Calculated properties

Task: estimate the r²SCAN+rVV10//rev-vdW-DF2 result for the reaction Sc(acac)3(g) + SiHCl3(g) → ScSi(s) + 9/2 C2H2(g) + 6 CO(g) + 5 H2(g) + 3 HCl(g) (acac: acetylacetonate) (remark: this method missed its lab check, putting depositions too far uphill).
Answer: electronic reaction energy 29.22 eV, reaction free energy with each gas at 1 bar (200 °C) 15.55 eV, reaction free energy with each gas at 1 bar (300 °C) 13.15 eV and reaction free energy with each gas at 1 bar (400 °C) 10.74 eV

Q: What does HSE06 ΔSCF on r²SCAN geometries give for tellurium incorporated on the arsenic sublattice (Te_As) in CuAu-I ordered In0.5Ga0.5As in P-4m2 (In and Ga in alternate (001) planes (the real alloy is mostly random), charge +1, atom: As with 2 Ga at 2.48 Å and 2 In at 2.61 to 2.64 Å, 4.2 Å from the defect) (remark: such values missed their lab check; one k-point can split like atoms by about 0.3 eV)?
A: The core-level As 3d binding-energy shift (relative to the perfect crystal) is 0.26 eV.

Q: What does HSE give for a vacancy–yttrium defect pair (V_O–Y_Hf) in baddeleyite-type hafnium dioxide (3-coordinate O site, mean O–Hf bond length 2.08 Å, spin-only moments 1 μB (charge 0) and 0 μB (charge -1))?
A: The mass-weighted displacement ΔQ between the charge states (0/-1) is 2.70 amu^½ Å and the largest displacement of an atom between the charge states (0/-1) is 0.13 Å.

Task: estimate the r²SCAN+rVV10 result for the band of the bend of OH bonded to Si (2 modes per cell) at the reacting site after the step O-MoCl4* + SiH4 → O-MoHCl3* + SiH3Cl (earlier: MoCl5 binds at O-H and loses Cl as HCl) on hydroxylated (101) face of α-cristobalite SiO2 with 4.9 OH nm⁻² present as single silanols (cell area 1.6 nm²) (remark: such values missed their lab check in r2SCAN+rVV10; noisy force constants; the product may have lower forms).
Answer: harmonic wavenumber of the band's lowest mode 854 cm-1 and harmonic wavenumber of the band's highest mode 875 cm-1

Task: estimate the r²SCAN on HSE06 geometries result for a fluorine–chlorine defect pair (F_O–Cl_O) in monoclinic zirconium oxide (charge -1, spin 1/2, on the O site with 3 Zr at a mean 2.09 Å and the O site with 3 Zr at a mean 2.09 Å, about C1 symmetry, nucleus: F with 3 Zr at 2.16 to 2.35 Å, part of the defect, 4.63 Å from the atom with the most spin) (remark: this charge is never the stable one).
Answer: net spin on the atom (in its Voronoi cell) 0.002 electrons

Q: What does r²SCAN+rVV10 give for a single Bi adatom at a densely packed step edge of Al(100) (remark: this method missed its lab check on metal adatoms)?
A: The adsorption energy at the step's foot, from the free atom (negative if bound) is -3.245 eV.

Task: estimate the r²SCAN result for a Ga dangling bond (backed by three As) with added OH near the interface of Al2O3 on In0.5Ga0.5As(110) (interface 1 (upper (110) face of In0.5Ga0.5As under Al2O3), 1.1 Å into In0.5Ga0.5As) (remark: one site in one model; the passivant also bonds to other atoms; this method missed its lab check).
Answer: O-H bond length (charge state 0) 0.969 Å, harmonic O-H stretch wavenumber (charge state 0) 3646 cm-1, anharmonic O-H stretch wavenumber (charge state 0) 3425 cm-1, harmonic O-D stretch wavenumber (charge state 0) 2654 cm-1 and anharmonic O-D stretch wavenumber (charge state 0) 2538 cm-1

Task: estimate the PBEsol on HSE06 geometries result for an yttrium–carbon defect pair (Y_Al–C_Al) in alpha-aluminium oxide in R-3c (0 charge state, S = 1/2, symmetry close to C1).
Answer: net spin on all the Al atoms 0.06 electrons, net spin on all the C atoms 0.61 electrons, net spin on all the O atoms 0.32 electrons and net spin on all the Y atoms 0.01 electrons

Q: What does rev-vdW-DF2 give for Ru(dmpd)2 adsorbed on Ru(0001) precovered with 10.1 H per nm² (1.59 nm² cell, dmpd: 2,4-dimethylpentadienyl) (remark: this method missed its lab check on clean surfaces; the search may have missed a lower arrangement of the layer)?
A: The adsorption energy (negative if bound) is -1.15 eV and the change in adsorption energy from the clean surface (positive if weaker) is 0.30 eV.

Task: estimate the HSE06 on r²SCAN geometries result for Zn2SnO4 (P4122) with Al at 3.1×10²¹ cm⁻³ on 12.5% of Zn sites (ordered neutral dopants, site CN = 6 (O neighbors), undoped-host lattice (r2SCAN), w/o SOC) (remark: this method missed its lab check).
Answer: optical effective mass of the electrons 0.571 m_e and unscreened plasma energy 2.73 eV

Q: What does RPBE//r²SCAN+rVV10 give for the etch step (*N)2SiF2 + FNO(g) → (*N)SiF3 + *N(NO) (FNO breaking the Si-N back bond; once the site has reacted with 1 HF) on amorphous Si3N4 with 4.3 F and 4.3 NH per nm² (at the Si that starts bonded to F at 1.58, F at 1.58, N at 1.72 and N at 1.74 Å, whose 1.72 Å bond breaks, 1.16 nm² cell) (remark: r2SCAN+rVV10 missed its lab check on barriers; a lower path may exist; its edge-sharing tetrahedra may be unusually reactive; one patch of a glass that a learned potential made; one site of one small amorphous model; the surface is metastable, as it has a lower form)?
A: The activation barrier (from the adsorbed state) is 0.98 eV and the transition-state energy (relative to the separated reactants) is 0.93 eV.

Q: What does ωB97X-D3(BJ) give for the gas-phase protolysis Ta(CH3)3Cl2 + N2H4 → Ta(NH2NH)(CH3)3Cl + HCl?
A: The transition-state entropy at 298 K and 1 bar (relative to the separated reactants, singlet path, step 2 of 2) is -175.5 J/(mol K) and the zero-point contribution to the transition-state enthalpy (relative to the separated reactants, singlet path, step 2 of 2) is -5.4 kJ/mol.